The O atom (of those within 4 Å) whose 1s level changes most at an O vacancy (charge +2) in amorphous In2O3 was studied in r2SCAN with a full core hole (remark: such values missed their lab check; a learned potential made the glass; some sites aren't minima in HSE06; some sites include a lasting rearrangement of the glass), where its mean O K-edge XAS centroid shift over 29 sites, relative to the same atom in the defect-free structure equals -0.05 eV, its shift of the intensity-weighted mean energy of the oxygen K-edge absorption from the same atom's defect-free value, minimum over 29 sites equals -0.52 eV, its shift of the intensity-weighted mean energy of the oxygen K-edge absorption from the same atom's defect-free value, maximum over 29 sites equals 0.34 eV, its standard deviation (1σ) of the O K-edge absorption centroid shift over 29 sites equals 0.23 eV, its centroid shift of the O K-edge X-ray absorption, same atom with versus without the defect, mean over 17 sites bonded to 3 In equals -0.02 eV and its centroid shift of the O K-edge X-ray absorption, same atom with versus without the defect, mean over 11 sites bonded to 4 In equals -0.08 eV.